tetragonal magnesium silver indium selenide (Mg2AgInSe4) (I-42m), 3 GPa / TASK / computed smallest direct gap 2.698 eV